First-principles data

OH/CoSi₂(111) (Si-terminated)
functional: rev-vdW-DF2
remark: this method missed its lab check
formation energy referenced to gas-phase H₂O and H₂: -0.70 eV

BaZrO₃ (perovskite), epitaxial (110) film at -2% misfit strain, orthorhombic Imma
functional: PBEsol
remark: not checked against measurements
strain energy with respect to the stress-free structure: 50.2 meV per formula unit
average biaxial stress (+ tensile, − compressive): -5.9 GPa

the gas-phase dissociative ionization e⁻ + Si(NHMe) → Si + NHMe⁺ (rearranged) + 2 e⁻
functional: ωB97M-V//ωB97X-D3(BJ)
remark: not checked against measurements
thermochemical threshold at 0 K: 10.13 eV

the gas-phase dissociative ionization e⁻ + BF2(NH2) → BF(NH2) + F⁺ + 2 e⁻
functional: PBE0-D3(BJ)//ωB97X-D3(BJ)
remark: not checked against measurements
thermochemical threshold at 0 K: 24.53 eV

the gas-phase ligand exchange RhCl3 + AlI3 → RhCl2I + AlClI2
functional: r2SCAN-D4//ωB97X-D3(BJ)
remark: not checked against measurements; a ground state's spin is unsure
ΔH_rxn at 298 K: -90.4 kJ/mol

B-tantalum pentoxide in C2/c, Arᵢ
functional: HSE06
remark: this charge state isn't settled
distance between Ar and its nearest neighbor O in the +4 charge state: 2.53 Å
distance between Ar and its nearest neighbor O in the 0 charge state: 2.34 Å
distance between Ar and its nearest neighbor O in the -1 charge state: 2.34 Å

vanadium aluminum carbide (V₂AlC) in P6₃/mmc, Hᵢ, alternative low-energy configuration, H coordinated to 1 Al and 3 V, 1.53 Å from the closest Al site of the defect-free lattice
functional: r2SCAN
d_min(H-Al): 1.68 Å
d_min(H-V): 1.80 Å

rhodium thermal ALD on Rh(211), metal precursor [RhCl(CO)₂]2, co-reactant O₂, doses: 10 Pa for 2 s then 100 Pa for 10 s, with 5 s purges
functional: a mean-field microkinetic model on RPBE//rev-vdW-DF2 (worse than guessing on published processes)
remark: this model missed its lab check; every site acts as a step edge in the model; the model has no sink for the precursor's carbon, so any that stays limits growth; no sign that the precursor is stable; saturation is unsure, as dense layers rebuild the surface; near this end, may be a numerical spike; near this end, a gap in growth may be false, as a full layer can jam in the model; near this end, growth may be false, as it's under a layer whose volatility is assumed
T_max of the ALD window (temperature scan from 50 to 400 °C): 125 °C

bare W(110), one impact of a neutral 50 eV Ar atom, incident along the normal, on a line that passes 0.87 Å from W at the top and 0.84 Å from W 2.1 Å below the top, slab at 0 K, depths below the host's highest atom, negative above it
functional: r2SCAN molecular dynamics
remark: one trajectory, not a mean
lattice kinetic energy of the slab at time 115.3 fs: 7.96 eV
lattice kinetic energy of the slab at time 367.3 fs: 5.41 eV

P substituting for S beside an empty S site in the other S sublayer of an unsupported 2H-MoS₂ monolayer
functional: HSE06
remark: such values missed their lab check
donor level (+/0) above Ev: 0.21 eV
donor level (+/0) below Ec: 2.02 eV
absolute (+1/0) transition level (vacuum level = 0): -6.17 eV
acceptor level (0/-) above Ev: 1.15 eV
acceptor level (0/-) below Ec: 1.07 eV
absolute (0/-1) transition level (vacuum level = 0): -5.22 eV

alpha-quartz silica, Fe_Si, total spin moment of 4 μB in the 0 charge state and 5 μB in the -1 charge state, with a metastable structure in the -1 charge state
functional: HISS
remark: such values missed their lab check
Franck–Condon relaxation energy in charge state 0 after a vertical transition from charge state -1: 1.27 eV
Huang–Rhys factor for lattice relaxation after the charge-state change -1 → 0, evaluated in charge state 0: 33
effective harmonic phonon energy of the q = 0 potential energy curve in the 0/-1 configuration coordinate diagram: 31 meV
Franck–Condon relaxation energy in charge state -1 after a vertical transition from charge state 0: 1.52 eV
Huang–Rhys factor for lattice relaxation after the charge-state change 0 → -1, evaluated in charge state -1: 38
effective harmonic phonon energy of the q = -1 potential energy curve in the 0/-1 configuration coordinate diagram: 33 meV

clean Mo(110), adsorbed product of the step BH3 → BH2* + H*, surface coverage 0.89 nm⁻²
functional: r2SCAN on r2SCAN+rVV10 geometries
remark: the product may have lower forms
work function (WF) of the surface with the adsorbed species: 4.55 eV